Simulation summary

[r²SCAN+rVV10] a free-standing (101) film of 8 cation layers cut from polar orthorhombic (Pca21) Hf0.5Zr0.5O2, polar axis c, Hf and Zr in alternate planes, with 3 × (O replaced by NH) on each face per 37 Å² cell (remark: not checked against measurements; includes the effect of the field from its faces' net charge; it may have no barrier to the lower form; only metastable): energy relative to the most stable structure found for this film = 39 meV per cation